Calculated properties

PBEsol gives a nanosheet of SnBi2Te4 (tin bismuth telluride) an electron affinity χ of 4.38 eV.
PBEsol gives the (010) surface of Ga2AlAs3 (gallium aluminum arsenide) (Imm2, no. 44) (18.1 Å thick) an electron affinity χ of 4.30 eV.
PBE+D3 predicts that the (11-20) surface of InAlAsSb (R3m) (6.5 Å film) has an electron affinity χ of 4.54 eV.
In the lab, ZnSe (F-43m) shows an electron affinity of 4.09 eV (approximate value). PBEsol predicts that the (10-10) surface of wurtzite ZnSe (P63mc) (10.3 Å film) has an electron affinity χ of 3.95 eV.
PBEsol gives the (010) surface of InGaAlSb3 (indium gallium aluminum antimonide) (Imm2, no. 44) (8.9 Å thick) an electron affinity χ of 4.07 eV.
PBE predicts that the (110) surface of zinc-blende ClCu (13.1 Å thick) (remark: doubtful: the cells may differ in a second way, such as a distortion that only some of them made, so their differences needn't come from the stated change) has an electron affinity χ of 3.55 eV.
PW91 gives the (111) surface of K2S (Fm-3m) (12.9 Å film) an electron affinity χ of 1.24 eV.
PBEsol gives the (100) surface of InGaSb2 (indium gallium antimonide) (Pmn21, no. 31) (8.8 Å thick) an electron affinity χ of 3.84 eV.
Experimentally, Rb3Sb (cubic) has an electron affinity of 1.2 eV (p-type). revPBE+D3(BJ) predicts that the (0001) surface of Na3As-type Rb3Sb (22.3 Å thick) has an electron affinity χ of 1.65 eV.
PBE+rVV10L gives a sheet of MoW2S6 an electron affinity χ of 4.16 eV.
PBE gives the (010) surface of GeSi2N4 (P21/m) (4.5 Å film) an electron affinity χ of 5.31 eV.
Experimentally, PbSe (Fm-3m) has an electron affinity of 4.2 eV. PBEsol predicts that the (001) surface of rock-salt PbSe (Fm-3m, no. 225) (15.5 Å thick) has an electron affinity χ of 3.88 eV.
LAK gives the (001) surface of orthorhombic Ag2O4S (15.3 Å thick) an electron affinity χ of 4.75 eV.
PBEsol gives the (100) surface of Cu2CdTiS4 (copper cadmium titanium sulfide) (I-42m, no. 121) (13.6 Å thick) an electron affinity χ of 5.68 eV.
PBE gives the (001) surface of SiSn (Pmma, no. 51) (H-capped slab of thickness 6.1 Å) an electron affinity χ of 4.02 eV.
LAK gives the (100) surface of Ag2Se (Cmcm) (6.8 Å film) an electron affinity χ of 3.99 eV.